crystal & symmetry & system & method & theoretical band-gap energy [eV] \\
\hline
ordered InP$_{0.5}$Sb$_{0.5}$ & - & (11-20) thin film, ~9 Å slab cut parallel to the {110} planes of the cubic parent structure & PBE+D4 & 0.85 \\
ScAu2In & Fm-3m & - & r2SCAN+rVV10 & 0.00 \\